r2SCAN+SOC predicts that AuZn₅ (P-62m, no. 189) (at 5 GPa) has a calculated band gap of 0.0 eV. HSE06+D3(BJ) predicts that POFCl₂ (P2₁/c, no. 14) (at 4 GPa) has a calculated band gap of 7.2 eV.